DFT results

freestanding (100)-oriented HfO<sub>2</sub> thin film 6 cation layers thick, cut from the ferroelectric orthorhombic Pca2_1 phase, polar axis c, with 1 H2O taken up on each face per 25 Å² cell by r²SCAN+rVV10 (remark: not checked against measurements; the bare film is only metastable; sensitive to the arrangement of H) → ionisation potential shift relative to the clean slab (measured from the bulk valence band maximum, averaged over the two faces) -0.81 eV
freestanding (011)-oriented ZrO<sub>2</sub> thin film 8 cation layers thick, cut from the ferroelectric orthorhombic Pca2_1 phase, polar axis c, with 2 × (OH⁻ added on the positive face and H⁺ added on the negative face) per 38 Å² cell by r²SCAN+rVV10 (remark: not checked against measurements; the bare film is only metastable; it may have no barrier to the lower form; sensitive to the arrangement of H; only metastable) → ionisation potential shift relative to the clean slab (measured from the bulk valence band maximum, averaged over the two faces) -0.61 eV